Calculated properties

Pd₃Cu (P6₃/mmc, hexagonal) / EAM (force field) / B_0 174 GPa